First-principles data

We ran PET-OMAD-S (machine-learned potential) on Ga₅Al₂P₄Sb₃ (R3m) (+2.4% biaxial strain in the (10-10) plane) and found that its E_strain is 9.978 meV atom⁻¹ and its ⟨σ_∥⟩ (tension positive) is 2.759 GPa.
We ran SevenNet-l3i5 (machine-learned potential) on ordered Ga₀.₂Al₀.₈P₀.₄As₀.₆ (R3m) (+3.6% shear strain between [11-20] and [0001]) and found that its E_strain is 2.723 meV atom⁻¹ and its σ_shear is 1.087 GPa.
We ran GFN1-xTB (tight binding) on Ga₄Al₂P₃As₃ (Pm) (+2.4% uniaxial strain along [100]) and found that its E_strain is 3.493 meV atom⁻¹ and its axial stress under uniaxial loading (tensile positive) is 2.103 GPa.
When Sc2ZrPd (P4/mmm) (-1% biaxial strain in the (001) plane) is calculated with PET-OMAD-S (machine-learned potential), the E_strain is 0.641 meV atom⁻¹ and the ⟨σ_∥⟩ (tension positive) is -0.572 GPa.